When Cs₂UPoO₆ (Fm3̄m, no. 225) is calculated with r2SCAN, the magnetic moment per atom is 0.00 Bohr magnetons per atom.
When sodium manganese antimonide (NaMnSb) (Pnma, no. 62) is calculated with r2SCAN+rVV10, the magnetic moment per atom is 0.00 Bohr magnetons per atom.
We ran r2SCAN+rVV10 on Au2InAlSe4 (I222) and found that its magnetic moment per atom is 0.00 Bohr magnetons per atom.
We ran r2SCAN+U on copper molybdenum fluoride (CuMoF₈) (P42₁2, no. 90) and found that its magnetic moment per atom is 0.00 Bohr magnetons per atom.
We ran r2SCAN+rVV10 on TlAu3Se2 (R-3m) and found that its magnetic moment per atom is 0.00 Bohr magnetons per atom.
When LuZr₂SbO₄ (P4/mmm, no. 123) is calculated with r2SCAN, the magnetic moment per atom is 0.00 Bohr magnetons per atom.
When chromium rhenium boride (Cr₄Re₂B₃) (I4/mcm, no. 140) is calculated with r2SCAN, the magnetic moment per atom is 0.00 Bohr magnetons per atom.
We ran r2SCAN on technetium antimonide (TcSb) (P6₃/mmc, no. 194) and found that its magnetic moment per atom is 0.00 Bohr magnetons per atom.
When lithium nickel iron oxide (Li₅Ni₂Fe₂O₁₀) (C2, no. 5) is calculated with r2SCAN+U, the magnetic moment per atom is 0.37 Bohr magnetons per atom.
We ran r2SCAN on europium zinc silicide (EuZnSi) (P6₃/mmc, no. 194) and found that its magnetic moment per atom is 2.34 Bohr magnetons per atom.
When (BrCl)(Cl₂)(ICl₃) (P1, no. 1) is calculated with rev-vdW-DF2, the magnetic moment per atom is 0.00 Bohr magnetons per atom.
We ran r2SCAN on cesium strontium chloride (Pnma, no. 62) and found that its magnetic moment per atom is 0.00 Bohr magnetons per atom.